Simulation summary

r2SCAN on r2SCAN+rVV10 geometries predicts that a vacuum-separated ZrO<sub>2</sub> (100) slab containing 6 cation planes and constructed from the non-centrosymmetric orthorhombic structure (space group Pca2_1) (clean slab at +3% equibiaxial strain, polar axis along [001]) (remark: not checked against measurements) has a bulk energy difference ΔE (equally strained parent crystal minus unstrained monoclinic P21/c) of 120.0 meV per cation. r2SCAN+rVV10 predicts that a free-standing (111) film of 5 cation layers cut from non-polar orthorhombic (Pbcn) Hf0.5Zr0.5O2 (indexed on a 4.9 × 5.7 × 5.2 Å cell, Hf and Zr in alternate planes, at +3% biaxial strain, bare) (remark: not checked against measurements) has a bulk energy difference ΔE (equally strained parent crystal minus unstrained monoclinic P21/c) of 193.9 meV per cation. HSE06 on r2SCAN+rVV10 geometries predicts that a vacuum-separated HfO<sub>2</sub> (010) slab containing 6 cation planes and constructed from the non-centrosymmetric orthorhombic structure (space group Pca2_1) (clean slab at +3% equibiaxial strain, polar axis along [001]) (remark: not checked against measurements) has a bulk energy difference ΔE (equally strained parent crystal minus unstrained monoclinic P21/c) of 136.6 meV per cation.